Calculated properties

crystal	system	functional	remark	segregation-induced change in GB specific resistance [fΩ m²]	Sharvin-corrected specific resistance [fΩ m²]	R̄ [%]	ballistic Landauer conductance per unit area [×10¹⁵ S/m²]
fcc Cu bicrystal with an asymmetric 52.2° Σ75 boundary (3 -4 0)∥(2 -11 10) and interstitial O at the boundary	site no. 87 of 96 in order of increasing energy from a machine-learning potential, 1.04 solutes per nm²	PBEsol + Landauer transport	the same calculation in r2SCAN missed its lab check on pure metals' clean boundaries	0.111	0.306	26.4	0.8606
O at the Σ7 (321)[-111] symmetric tilt grain boundary in bcc Mo	interstitial, 2.69 solute atoms per nm²	PBEsol + Landauer transport	the same calculation in r2SCAN missed its lab check on pure metals' clean boundaries; may not be converged	0.142	0.881	52.0	0.5905
Co at the (11-21)[1-100] symmetric tilt grain boundary in hcp Ru	substituting for Ru, 4.77 solute atoms per nm²	LDA + Landauer transport	the same calculation in r2SCAN missed its lab check on pure metals' clean boundaries; what a magnetic solute adds depends strongly on the functional; the functionals differ on the solute's moment; may not be converged; its magnetic state is unsure	0.035	0.430	40.3	0.9379
P_Al at the Σ7 (321)[-111] STGB in CsCl-type NiAl	3.26 at/nm² of solute	r2SCAN + Landauer transport	this method missed its lab check on pure metals' clean boundaries; may not be converged	0.148	0.888	48.1	0.5424